wurtzite AlN [P63mc], S–Zr defect pair (S_{N}–Zr_{Al}), charge -1, spin 1/2, about C1 symmetry, nucleus: N with 3 Al at 1.81 to 1.86 Å and 1 Zr at 2.13 Å, 2.13 Å from the atom with the most spin by HSE (remark: the ground state is unsure) => principal ¹⁴N hyperfine value (smallest in size) -2.18 MHz, principal ¹⁴N hyperfine value (middle in size) -2.71 MHz, principal ¹⁴N hyperfine value (largest in size) 3.86 MHz, core-polarization part of the isotropic ¹⁴N hyperfine coupling -1.27 MHz